Computed values

MnFe4Ni (Amm2) by MEAM (force field) -> average volume per atom 12 Å^3/atom
dicalcium manganate (Ca2MnO4) (#55), (010) slab, 9.2 Å thin film by PBEsol+U -> net spin moment 0.4 Bohr magnetons per atom
VAgF6 (#12), (100) slab, 7.8 Å thin film by r²SCAN -> E_vac − E_CBM 6.7 eV
Zn4CdS2Te3 (#8), neutral S vacancy defect (next to 4 Zn), supercell of 30 atoms by revPBE0 -> calculated largest gap near E_F 2.471 eV, calculated energy separation between the highest filled and lowest empty states 2.471 eV